Formula; Symmetry; System; Theory; Remark; Result
uranium monosilicide(010); Pnma; film thickness 7.0 Å; DFT (PBEsol); -; total magnetic moment per atom 0.48 μ_B/atom
Fe4Al3; I4/mmm; -; MEAM (force field); -; minimum optical phonon frequency ω_min at the Γ point (imaginary modes negative) 100.9 1/cm
Ba2SrSeO6; Fm-3m; H-on-O substitution (HO), substitution level 1/24; hybrid DFT (HSE06); doubtful: a missing or small moment may come from starting with too little spin, or none; "theoretical maximum gap around the Fermi energy 2.509 eV; theoretical electronic gap between occupied and empty levels 0.000 eV"
Rb2Cd2SSe2(110); C2/m; film thickness 4.1 Å; AM05; doubtful: it includes the strain energy of another functional's geometry; surface energy 0.27 J/m^2
LaRuCoB2; I-4m2; neutral La interstitial, 25-atom cell, from the pure elements; DFT (r2SCAN); -; ΔE_f 4.36 eV
HgTeSe2; C2/m; freestanding sheet, layer count 5; MVS; -; E_vac − E_CBM 4.28 eV
corundum-type dititanium trioxide(11-20); -; film thickness 7.6 Å; r²SCAN+D3(BJ); -; surface energy 1.75 J/m^2
Au2Ag7Ga2; C2/m; -; OFR2; -; average DOS within approximately ±0.4 eV of the Fermi level 0.267 states/eV per atom
Pb7SnS6Se2; P-1; Bi-on-Pb substitution (BiPb) (next to 5 S and 1 Se), substitution level 1/14; DFT (r2SCAN); -; substitution energy 1.20 eV
Ir5InGa4(101); P4/mmm; film thickness 11.8 Å; DFT (PBEsol); -; surface energy 2.23 J/m^2
KRbTiBrCl5; Imm2; -; DFT (PBEsol); -; theoretical bandgap energy 1.75 eV
Ti3AsSe3(0001); P63/m; film thickness 8.8 Å; DFT (r2SCAN); -; surface energy 0.96 J/m^2